Calculated properties

## ScZrRhCu in F-43m, no. 216
DFT-PBEsol results
electronic DOS in a window of about ±0.2 eV centered on the Fermi energy: 0.746 states/eV per atom
Fermi velocity averaged over the Fermi surface: 3.925 10⁵ m/s
shear modulus (VRH average): 40.97 GPa
polycrystalline Young's modulus (Hill): 112.0 GPa
C11: 180.4 GPa
C12: 119.4 GPa

## Sc6CoNi3Zn2 in I4mm, +0.8% biaxial strain in the (001) plane
r2SCAN+rVV10 results
electronic DOS in a window of about ±0.4 eV centered on the Fermi energy: 0.632 states/eV per atom
energy relative to the unstrained structure: 1.234 meV/atom
mean biaxial stress (tension positive): 1.558 GPa

## Mg2SnSiO6 in C2/m, no. 12
DFT-PBEsol results
remark: doubtful: the cell and its end members may not have kept one structure
energy relative to the composition-weighted average of MgSiO3 and MgSnO3 in their Cmcm forms: 46.17 meV/atom

## YCoAl2 in Cmcm, no. 63
PET-OMat-S (machine-learned potential) results
remark: without LO-TO splitting
top zone-centre optical mode: 335 cm-1